| crystal | symmetry | method | κL along the highest-κ direction at 300 K (r2SCAN, BTE) [W/m·K] |
|---|---|---|---|
| germanium(IV) sulfide | P6₃mc | r2SCAN+rVV10 | 13.08 |